With AM05, we obtain for the (11-20) surface plane of LaInAl [P-6m2] (7.1 Å thick film) (remark: doubtful: it includes the strain energy of another functional's geometry) a surface energy σ of 1.14 J/m^2.